Q: What does PBE give for MnCrO4 (manganese chromate) in Cmmm, orthorhombic?
A: The enthalpy of formation is -1.78 eV atom⁻¹.